Crystal; Case; Method; max. PKA displacement (E_PKA = 6.91 eV) [angstrom]; max. PKA displacement (E_PKA = 8.29 eV) [angstrom]; max. PKA displacement (E_PKA = 9.95 eV) [angstrom]; max. PKA displacement (E_PKA = 11.9 eV) [angstrom]; max. PKA displacement (E_PKA = 13.1 eV) [angstrom]; max. PKA displacement (E_PKA = 14.3 eV) [angstrom]
Sb2 Te3; struck Te lattice atom, tetradymite structure, 6 bonded Sb neighbours, 140-atom simulation cell, 0 K, lattice from r2SCAN+rVV10, PKA velocity along [0.07 -1 0.93 0.13], misaligned 47° from the nearest bond direction, straight-line closest approach 1.9 Å to the Te atom 4.0 Å downstream; r2SCAN molecular dynamics; 2.24; 2.55; 2.85; 3.12; 3.94; 5.23